First-principles data

At the DFT (PBEsol) level, Sr2HfPbO6 (Fm-3m) (pressurized to 3 GPa) shows a volume of 14 Å³ per atom.

At the PET-OMat-S+D3(BJ) (machine-learned potential) level, CuPt-ordered InP0.5As0.5 (R3m) shows a shear modulus (VRH average) of 27.89 GPa, a Young's modulus (Voigt–Reuss–Hill average) of 72.21 GPa, an elastic stiffness coefficient c11 of 101.8 GPa, an elastic stiffness coefficient c12 of 40.30 GPa, an elastic stiffness coefficient c13 of 33.14 GPa and an elastic stiffness coefficient c33 of 110.0 GPa.

According to EAM (force field), Co6PdNi (Pm) (biaxial ε∥ = -1.5%, (001) plane) has an E_strain of 5.696 meV per atom and an average in-plane normal stress (+ tensile, − compressive) of -5.402 GPa.

According to DFT (PBE), monoclinic HfO2 (P21/c) (-1% biaxial strain in the (100) plane) (remark: doubtful) has a hole effective mass (harmonic mean over directions) of 2.385 m0.

According to DFT (PBEsol), Ba4OBr6 (P63mc) has a calculated VBM–CBM gap of 4.1 eV.

According to AM05, ordered Mg0.5Zn0.5O (Pmn21) has a volume of 12 Å³ per atom.

According to DFT (PBEsol), AlTaN2O (C2/m) has a hole effective mass (harmonic mean over directions) of 0.768 m0.

At the DFT (LDA) level, ordered Sc0.5In0.5N (P4/mmm) (remark: doubtful) shows a me* of 0.22 m0.

According to DFT (LDA), KMnP (P4/nmm) (pressurized to 2 GPa) (remark: not the ground state) has a calculated VBM–CBM gap of 0.0 eV.

According to SevenNet-l3i5 (machine-learned potential), an atomically thin sheet of Sb2STe2 (biaxial strain ε∥ = +1.5%) has an E_strain of 2.562 meV per atom and a mean in-plane stress (σxx + σyy)/2 (negative in compression) of 0.887 N/m.

At the LAK level, Sc2CO (R-3m) (biaxial ε∥ = -0.8%, (0001) plane) (remark: doubtful: the gap is so narrow that the bands may be crossed or inverted) shows a calculated lowest direct bandgap of 0.597 eV.

At the MACE-MPA-0 (machine-learned potential) level, HfZr2Nb2C2N3 (Imm2) ([100] axis strained by +2.4%, remaining dimensions unchanged) shows an E_strain of 8.924 meV per atom and a uniaxial stress (tension positive) of 9.781 GPa.